PET-OMAD-S (machine-learned potential) run on ScAuZnIn intermetallic (F-43m, no. 216) (remark: without LO-TO splitting) finished: highest zone-center phonon = 191 cm⁻¹